* GaN (#186), copper interstitial at a perfect basal screw dislocation with b = 1/3⟨11-20⟩, Burgers vector 1/3⟨11-20⟩, line along ⟨11-20⟩, core structure: shuffle set, in the middle of a six-membered ring, one defect per 12.7 Å of line: r²SCAN d_NN(Cu), bulk, q = +1 1.99 angstrom, Löwdin charge of Cu in the bulk, charge state +1 0.98 e
* InP (#216), interstitial Cu at the core of the pure-edge Lomer dislocation with P core atoms, Burgers vector 1/2⟨110⟩, line along ⟨110⟩, glide plane (001), core structure: 5/7 ring, one defect per 16.7 Å of line: r²SCAN (remark: the crystal between the cell's cores is strongly sheared) d_NN(Cu), bulk, q = +1 2.38 angstrom, Löwdin charge of Cu in the bulk, charge state +1 0.81 e
* Nb (Im-3m), Cu on Nb's site at the 1/2⟨111⟩ screw dislocation, Burgers vector 1/2⟨111⟩, line along ⟨111⟩, one defect per 8.5 Å of line: GGA-PBEsol distance between Cu and its closest neighboring atom at the core 2.67 angstrom, Löwdin atomic charge of Cu at the dislocation core 0.62 e, separation between the most favourable binding site and the centre of the dislocation core 3.2 angstrom, excess Voronoi volume of the lowest-energy site, evaluated in the undecorated dislocation core 0.8 %